Calculations on a full inhibitor layer of pinacolborane (bound by HBpin → HBpin*) on bare (100) face of TiN (2.2 molecules per nm² in a 1.78 nm² surface cell) with r²SCAN+rVV10 (remark: its electronic state is in doubt) yield a mean interatomic distance of the B-N bonds to the surface of 1.54 Å, a mean interatomic distance of the O-Ti bonds to the surface of 2.19 Å, an average Bader charge on each molecule's largest adsorbed fragment of -0.04 e and a change in the cell's dipole moment from the uninhibited surface (positive if its positive end points outward) of 0.44 e Å.